Simulation summary

polar orthorhombic (Pca21) ZrO2 with Bi on 6.25% of the cation sites and compensating vacancies on 1.56% of the O sites (stress-free, one quasi-random Zr30Bi2O63 cell, uniform polarization reversal through the tetragonal structure) was studied in r²SCAN+rVV10 (remark: this method missed its lab check; real films switch at far lower fields), where its intrinsic E_c from the steepest slope of the path (forward) equals 9.9 MV/cm and its intrinsic coercive field from max. dE/dP along the path, backward switching equals 4.2 MV/cm. Within PBEsol, wurtzite GaN with La on 8.33% of the cation sites ((0001) film at 0% biaxial strain, one quasi-random Ga44La4N48 cell, uniform polarization reversal through the layered hexagonal structure) (remark: the same calculation in r2SCAN+rVV10 missed its lab check; real films switch at far lower fields) is found to have an intrinsic E_c from the steepest slope of the path (forward) of 40.3 MV/cm and an intrinsic coercive field from max. dE/dP along the path, backward switching of 39.2 MV/cm. Within PBEsol, yttrium- and titanium-doped Pca2_1 Hf0.5Zr0.5O2 with the two dopants on 6.25% and 3.12% of the cation sites respectively and 1.56% of the O sites vacant for charge compensation (σ = 0, Zr15Hf14Y2TiO63 SQS (one configuration), homogeneous P reversal through Pbcm, O anions traversing the metal planes) (remark: the same calculation in r2SCAN+rVV10 missed its lab check; real films switch at far lower fields) is found to have an intrinsic E_c from the steepest slope of the path (forward) of 15.8 MV/cm and an intrinsic coercive field from max. dE/dP along the path, backward switching of 17.4 MV/cm. Mn-doped polar orthorhombic ZrO2 (Pca2₁) with Mn on 3.12% of cation sites and charge-compensating vacancies on 1.56% of O sites (σ = 0, Zr31MnO63 SQS (one configuration), homogeneous P reversal through Pbcm, O anions traversing the metal planes) was studied in r²SCAN+rVV10 (remark: this method missed its lab check; real films switch at far lower fields), where its intrinsic E_c from the steepest slope of the path (forward) equals 13.7 MV/cm and its intrinsic coercive field from max. dE/dP along the path, backward switching equals 13.7 MV/cm. Within PBEsol, Ba-doped polar orthorhombic ZrO2 (Pca2₁) with Ba on 3.12% of cation sites and charge-compensating vacancies on 1.56% of O sites ((001)-oriented film at -1% epitaxial strain, biaxial, one Zr31BaO63 special quasirandom structure, uniform switching in which polar layers become spacers and vice versa) (remark: the same calculation in r2SCAN+rVV10 missed its lab check; real films switch at far lower fields) is found to have an intrinsic E_c from the steepest slope of the path (forward) of 9.8 MV/cm and an intrinsic coercive field from max. dE/dP along the path, backward switching of 7.5 MV/cm. Within LDA, wurtzite AlN with 33.3% Sc on the cation sublattice ((0001) film, +2% biaxial strain, Al32Sc16N48 SQS cell, homogeneous polarization switching via the h-BN-like structure) (remark: the same calculation in r2SCAN+rVV10 missed its lab check; real films switch at far lower fields) is found to have an intrinsic E_c from the steepest slope of the path (forward) of 9.4 MV/cm and an intrinsic coercive field from max. dE/dP along the path, backward switching of 9.2 MV/cm. Within r²SCAN, wurtzite AlN co-doped with Mg (4.17% of cation sites) and Ti (4.17% of cation sites) (zero stress, single Al44Mg2Ti2N48 SQS, homogeneous polarization switching via the nonpolar h-BN-like phase) (remark: the same calculation in r2SCAN+rVV10 missed its lab check; real films switch at far lower fields) is found to have an intrinsic E_c from the steepest slope of the path (forward) of 28.1 MV/cm and an intrinsic coercive field from max. dE/dP along the path, backward switching of 27.8 MV/cm. scandium-doped wurtzite AlN, 41.7% of cation sites, column-ordered along the c direction (Al28Sc20N48 cell at zero stress, uniform ferroelectric switching through the h-BN-like structure) was studied in LDA (remark: the same calculation in r2SCAN+rVV10 missed its lab check; real films switch at far lower fields), where its intrinsic E_c from the steepest slope of the path (forward) equals 6.3 MV/cm and its intrinsic coercive field from max. dE/dP along the path, backward switching equals 6.3 MV/cm. Within PBEsol, polar orthorhombic (Pca21) HfO2 with Ce on 6.25% of the cation sites (-3% biaxially strained (001) film, disorder represented by a single Hf30Ce2O64 SQS, concerted polarization flip via Pbcm as the oxygens pass between cations from one side of their plane to the other) (remark: the same calculation in r2SCAN+rVV10 missed its lab check; real films switch at far lower fields) is found to have an intrinsic E_c from the steepest slope of the path (forward) of 19.3 MV/cm and an intrinsic coercive field from max. dE/dP along the path, backward switching of 19.2 MV/cm. Within r²SCAN, Y-doped polar orthorhombic Hf0.5Zr0.5O2 (Pca2₁) with Y on 6.25% of cation sites and charge-compensating vacancies on 1.56% of O sites ((111)-oriented film at -2% epitaxial strain, biaxial, one Hf15Zr15Y2O63 special quasirandom structure, uniform switching in which polar layers become spacers and vice versa) (remark: the same calculation in r2SCAN+rVV10 missed its lab check; real films switch at far lower fields) is found to have an intrinsic E_c from the steepest slope of the path (forward) of 8.1 MV/cm and an intrinsic coercive field from max. dE/dP along the path, backward switching of 6.7 MV/cm. Within LDA, wurtzite AlN with 8.33% Lu on the cation sublattice (zero stress, single Al44Lu4N48 SQS, homogeneous polarization switching via the nonpolar h-BN-like phase) (remark: the same calculation in r2SCAN+rVV10 missed its lab check; real films switch at far lower fields) is found to have an intrinsic E_c from the steepest slope of the path (forward) of 24.1 MV/cm and an intrinsic coercive field from max. dE/dP along the path, backward switching of 24.1 MV/cm. Y-doped polar orthorhombic ZrO2 (Pca2₁) with Y on 6.25% of cation sites and charge-compensating vacancies on 1.56% of O sites (+1% biaxially strained (111) film, disorder represented by a single Zr30Y2O63 SQS, concerted polarization flip via Pbcm as the oxygens pass between cations from one side of their plane to the other) was studied in LDA (remark: the same calculation in r2SCAN+rVV10 missed its lab check; real films switch at far lower fields), where its intrinsic E_c from the steepest slope of the path (forward) equals 17.5 MV/cm and its intrinsic coercive field from max. dE/dP along the path, backward switching equals 16.4 MV/cm. Within r²SCAN, polar o-Hf0.5Zr0.5O2 co-doped on the cation sublattice with In (3.12%) and Ta (3.12%) (stress-free, single Hf15Zr15InTaO64 special quasirandom structure, collective polarization reversal through the nonpolar tetragonal intermediate) (remark: the same calculation in r2SCAN+rVV10 missed its lab check; real films switch at far lower fields) is found to have an intrinsic E_c from the steepest slope of the path (forward) of 13.4 MV/cm and an intrinsic coercive field from max. dE/dP along the path, backward switching of 14.4 MV/cm. Within LDA, wurtzite Al0.67Sc0.33N in which Zn replaces 6.25% of the cations and 2.08% of the N sites are left vacant for charge compensation (zero stress, single Al29Sc16Zn3N47 SQS, homogeneous polarization switching via the nonpolar h-BN-like phase) (remark: the same calculation in r2SCAN+rVV10 missed its lab check; real films switch at far lower fields) is found to have an intrinsic E_c from the steepest slope of the path (forward) of 8.6 MV/cm and an intrinsic coercive field from max. dE/dP along the path, backward switching of 6.9 MV/cm. Within r²SCAN+rVV10, Pca2₁ ZrO2 with 12.5% Y on cation sites and compensating vacancies on 3.12% of O sites, dopants filling adjacent cation planes perpendicular to the b axis in turn (no applied stress, Zr28Y4O62 supercell, polarization reversed uniformly by way of the tetragonal phase) (remark: this method missed its lab check; the polar phase is strongly distorted; includes an atom's hop to another site; real films switch at far lower fields) is found to have an intrinsic E_c from the steepest slope of the path (forward) of 4.9 MV/cm and an intrinsic coercive field from max. dE/dP along the path, backward switching of 5.4 MV/cm. Within r²SCAN+rVV10, polar orthorhombic ZrO2 containing Ge on 6.25% of cation sites and uncompensated V_O on 3.12% of O sites (σ = 0, Zr30Ge2O62 SQS (one configuration), homogeneous P reversal through Pbcm, O anions traversing the metal planes) (remark: this method missed its lab check; real films switch at far lower fields) is found to have an intrinsic E_c from the steepest slope of the path (forward) of 11.8 MV/cm and an intrinsic coercive field from max. dE/dP along the path, backward switching of 11.8 MV/cm. polar orthorhombic (Pca21) Hf0.5Zr0.5O2 with Ge on 6.25% of the cation sites (stress-free, one quasi-random Hf15Zr15Ge2O64 cell, uniform polarization reversal with the polar and spacer layers swapping roles) was studied in PBEsol (remark: the same calculation in r2SCAN+rVV10 missed its lab check; another path to the same state is lower; real films switch at far lower fields), where its intrinsic E_c from the steepest slope of the path (forward) equals 10.6 MV/cm and its intrinsic coercive field from max. dE/dP along the path, backward switching equals 10.9 MV/cm. Cr-doped polar orthorhombic ZrO2 (Pca2₁) with Cr on 12.5% of cation sites and charge-compensating vacancies on 3.12% of O sites (stress-free, single Zr28Cr4O62 special quasirandom structure, collective polarization reversal through the nonpolar tetragonal intermediate) was studied in LDA (remark: the same calculation in r2SCAN+rVV10 missed its lab check; the tetragonal structure is distorted; real films switch at far lower fields), where its intrinsic E_c from the steepest slope of the path (forward) equals 30.6 MV/cm and its intrinsic coercive field from max. dE/dP along the path, backward switching equals 22.6 MV/cm. Within r²SCAN+rVV10, lanthanum- and gadolinium-doped Pca2_1 HfO2 with the two dopants on 3.12% and 3.12% of the cation sites respectively and 1.56% of the O sites vacant for charge compensation (stress-free, single Hf30LaGdO63 special quasirandom structure, collective polarization reversal through the nonpolar tetragonal intermediate) (remark: this method missed its lab check; the tetragonal structure is distorted; real films switch at far lower fields) is found to have an intrinsic E_c from the steepest slope of the path (forward) of 17.4 MV/cm and an intrinsic coercive field from max. dE/dP along the path, backward switching of 12.4 MV/cm. wurtzite AlN with Sc on 16.7% of the cation sites ((0001) film at +1% biaxial strain, one quasi-random Al40Sc8N48 cell, uniform polarization reversal through the layered hexagonal structure) was studied in LDA (remark: the same calculation in r2SCAN+rVV10 missed its lab check; real films switch at far lower fields), where its intrinsic E_c from the steepest slope of the path (forward) equals 23.1 MV/cm and its intrinsic coercive field from max. dE/dP along the path, backward switching equals 23.1 MV/cm. Within LDA, polar orthorhombic (Pca21) HfO2 with Mg on 3.12% of the cation sites and compensating vacancies on 1.56% of the O sites ((111) film at -1% biaxial strain, one quasi-random Hf31MgO63 cell, uniform polarization reversal through the tetragonal structure) (remark: the same calculation in r2SCAN+rVV10 missed its lab check; real films switch at far lower fields) is found to have an intrinsic E_c from the steepest slope of the path (forward) of 15.5 MV/cm and an intrinsic coercive field from max. dE/dP along the path, backward switching of 13.8 MV/cm. wurtzite AlN co-doped with Mg (25% of cation sites) and Ta (12.5% of cation sites) ((0001) film, -2% biaxial strain, Al30Mg12Ta6N48 SQS cell, homogeneous polarization switching via the h-BN-like structure) was studied in r²SCAN+rVV10 (remark: this method missed its lab check; real films switch at far lower fields), where its intrinsic E_c from the steepest slope of the path (forward) equals 32.7 MV/cm and its intrinsic coercive field from max. dE/dP along the path, backward switching equals 31.0 MV/cm. wurtzite GaN with 33.3% Y on the cation sublattice ((0001) film, +1% biaxial strain, Ga32Y16N48 SQS cell, homogeneous polarization switching via the h-BN-like structure) was studied in PBEsol (remark: the same calculation in r2SCAN+rVV10 missed its lab check; real films switch at far lower fields), where its intrinsic E_c from the steepest slope of the path (forward) equals 23.9 MV/cm and its intrinsic coercive field from max. dE/dP along the path, backward switching equals 24.2 MV/cm. wurtzite AlN co-doped with Mg (16.7% of cation sites) and Ta (8.33% of cation sites) ((0001) film, -2% biaxial strain, Al36Mg8Ta4N48 SQS cell, homogeneous polarization switching via the h-BN-like structure) was studied in r²SCAN (remark: the same calculation in r2SCAN+rVV10 missed its lab check; real films switch at far lower fields), where its intrinsic E_c from the steepest slope of the path (forward) equals 39.9 MV/cm and its intrinsic coercive field from max. dE/dP along the path, backward switching equals 38.5 MV/cm. Pca2₁ HfO2 with an uncompensated oxygen-vacancy concentration of 3.12% of the O sublattice ((001) film at 0% biaxial strain, Hf32O62 cell, uniform polarization reversal with oxygen crossing the cation planes, through Pbcm) was studied in r²SCAN (remark: the same calculation in r2SCAN+rVV10 missed its lab check; real films switch at far lower fields), where its intrinsic E_c from the steepest slope of the path (forward) equals 17.4 MV/cm and its intrinsic coercive field from max. dE/dP along the path, backward switching equals 17.4 MV/cm. wurtzite GaN with 8.33% Y on the cation sublattice ((0001) film, +1% biaxial strain, Ga44Y4N48 SQS cell, homogeneous polarization switching via the h-BN-like structure) was studied in r²SCAN+rVV10 (remark: this method missed its lab check; real films switch at far lower fields), where its intrinsic E_c from the steepest slope of the path (forward) equals 37.9 MV/cm and its intrinsic coercive field from max. dE/dP along the path, backward switching equals 37.8 MV/cm. polar o-Hf0.5Zr0.5O2 co-doped on the cation sublattice with Y (3.12%) and Ta (3.12%) (stress-free, single Hf15Zr15YTaO64 special quasirandom structure, collective polarization reversal through the nonpolar tetragonal intermediate) was studied in r²SCAN (remark: the same calculation in r2SCAN+rVV10 missed its lab check; real films switch at far lower fields), where its intrinsic E_c from the steepest slope of the path (forward) equals 13.7 MV/cm and its intrinsic coercive field from max. dE/dP along the path, backward switching equals 13.3 MV/cm. polar orthorhombic (Pca21) HfO2 with Y on 6.25% of the cation sites and compensating vacancies on 1.56% of the O sites (stress-free, one quasi-random Hf30Y2O63 cell, uniform polarization reversal through the tetragonal structure) was studied in LDA (remark: the same calculation in r2SCAN+rVV10 missed its lab check; the tetragonal structure is distorted; real films switch at far lower fields), where its intrinsic E_c from the steepest slope of the path (forward) equals 16.7 MV/cm and its intrinsic coercive field from max. dE/dP along the path, backward switching equals 12.2 MV/cm. wurtzite AlN with 8.33% Dy on the cation sublattice (zero stress, single Al44Dy4N48 SQS, homogeneous polarization switching via the nonpolar h-BN-like phase) was studied in LDA (remark: the same calculation in r2SCAN+rVV10 missed its lab check; real films switch at far lower fields), where its intrinsic E_c from the steepest slope of the path (forward) equals 25.4 MV/cm and its intrinsic coercive field from max. dE/dP along the path, backward switching equals 25.3 MV/cm. wurtzite AlN with 16.7% Lu on the cation sublattice ((0001) film, -1% biaxial strain, Al40Lu8N48 SQS cell, homogeneous polarization switching via the h-BN-like structure) was studied in PBEsol (remark: the same calculation in r2SCAN+rVV10 missed its lab check; real films switch at far lower fields), where its intrinsic E_c from the steepest slope of the path (forward) equals 33.7 MV/cm and its intrinsic coercive field from max. dE/dP along the path, backward switching equals 33.7 MV/cm. Within LDA, wurtzite ZnO with 33.3% Be on the cation sublattice (zero stress, single Zn32Be16O48 SQS, homogeneous polarization switching via the nonpolar h-BN-like phase) (remark: the same calculation in r2SCAN+rVV10 missed its lab check; real films switch at far lower fields) is found to have an intrinsic E_c from the steepest slope of the path (forward) of 29.7 MV/cm and an intrinsic coercive field from max. dE/dP along the path, backward switching of 30.4 MV/cm. Within r²SCAN+rVV10, wurtzite AlN co-doped with Zn (25% of cation sites) and Ta (12.5% of cation sites) (zero stress, single Al30Zn12Ta6N48 SQS, homogeneous polarization switching via the nonpolar h-BN-like phase) (remark: this method missed its lab check; real films switch at far lower fields) is found to have an intrinsic E_c from the steepest slope of the path (forward) of 19.7 MV/cm and an intrinsic coercive field from max. dE/dP along the path, backward switching of 19.6 MV/cm.